CdGa2GeO6 (C2/c), (001) surface, 5.2 Å film / HSE06 / ionization potential (IP) 7.83 eV
HfPd5Cu2 (#12), neutral palladium on the copper site, 32-atom supercell, referenced to the pure elements / HSE06 (remark: doubtful: it includes the strain energy of another functional's geometry) / E_form 0.27 eV
Pd6Au5Zn (#71), platinum-for-gold substitution (site 2 of 3), with 10% platinum / SCAN+rVV10 / average DOS within approximately ±0.4 eV of the Fermi level 0.725 states/eV per atom
MoGeSi (P4/nmm) / r2SCAN / unit-cell parameter a 3.421 Å / c 7.685 Å
Ba4N2HBr (#166), (11-20) facet, film thickness 8.0 Å / r2SCAN / ionization potential (IP) 2.26 eV
CsAuTe2Se (#15), neutral tellurium vacancy defect, 40-atom supercell, referenced to the pure elements / HSE06 (remark: doubtful: it includes the strain energy of another functional's geometry) / E_form 0.32 eV
antiperovskite Sr3SnO (Pm-3m) / optPBE-vdW / E_f -1.66 eV per atom
Ba4Te3Se (#229) / PBEsol0 (remark: doubtful: it includes the strain energy of another functional's geometry) / BaTe–BaSe mixing energy (Pm-3m endmembers as reference) 25.45 meV/atom
Ba2CoAgN (#123), neutral silver vacancy defect, 30-atom simulation cell / PBEsol / average DOS within approximately ±0.4 eV of the Fermi level 0.540 states/eV per atom
Mg2SnZnO4 (#6), bismuth-for-tin substitution, on 1 of 4 sublattice sites / HSE06 / theoretical maximum gap around the Fermi energy 1.491 eV / theoretical gap between the highest occupied and lowest unoccupied levels 0.000 eV
La3Y3ScSe8 (#166), neutral yttrium vacancy defect, 30-atom simulation cell / r2SCAN+SOC / average DOS within approximately ±0.4 eV of the Fermi level 0.425 states/eV per atom
Ni3In (P63/mmc) / PBEsol / average DOS within approximately ±0.2 eV of the Fermi level 1.108 states/eV per atom / spin polarisation near the Fermi level -39.37 % / largest single-site spin moment (m_max) 0.180 μB